First-principles data

- hexagonal VP(101̄0)/cubic TaN(100) stack: r²SCAN+rVV10 W_sep 2.39 J/m², minimum distance across the interface d_min 2.48 Å, contact potential difference 1.78 eV